Computed values

We ran rev-vdW-DF2 on the reaction Hf(N(CH3)2)3(NH)* → Hf(N(CH3)2)2(NH)* + N(CH3)2* on Hf/N-terminated HfN(100) and found that its TS Hf···N distance (bond cleavage) is 3.40 Å, its imaginary frequency of the transition state (magnitude, rigid slab) is 137 cm⁻¹, its net QTAIM charge on the adsorbate in the transition state is -1.12 e and its ΔZPE‡ (forward) is -0.02 eV.